Calculated properties

Within RPBE ΔSCF on r2SCAN+rVV10 geometries, a surface Ir atom (bonded to H and 9 Ir, and to Al of the adsorbate; 0.1 Å above the adsorbate-free surface's top heavy atom) beside the adsorbed product of the step AlHMe2 → AlMe2* + H* on bare Ir(111) (coverage 0.98 per nm²) (remark: its lab check passed, but had no case like this; the product may have lower forms) is found to have an Ir 4f7/2 core-level binding energy relative to E$_F$ (calibrated against one experimental peak) of 60.36 eV and a XPS chemical shift of Ir 4f7/2 from the substrate component of -0.45 eV.